{"compound": "m-O2Zr", "system": "fluorine substitutional on oxygen next to an yttrium substitutional on zirconium, charge +1, spin 1/2, on the O site with 3 Zr at a mean 2.09 Å, about C1 symmetry, nucleus: Zr with 7 O at 2.06 to 2.27 Å, 4.3 Å from the atom with the most spin", "method": "DD-PBE0 on HSE06 geometries", "remark": "the isotropic part lacks core polarization", "axial ⁹¹Zr hyperfine coupling b (A∥ = a + 2b) [MHz]": -0.50}
{"compound": "HfZrO4", "space_group": "Pc", "system": "Y on Zr's site, polar orthorhombic phase, Hf and Zr in alternate (001) planes, charge +1, spin 1, about C1 symmetry, nucleus: Zr with 7 O at 2.08 to 2.19 Å, 2.13 Å from the atom with the most spin", "method": "DD-PBE0 on HSE06 geometries", "remark": "a lower, rearranged state exists; the isotropic part lacks core polarization", "axial ⁹¹Zr hyperfine coupling b (A∥ = a + 2b) [MHz]": -0.34}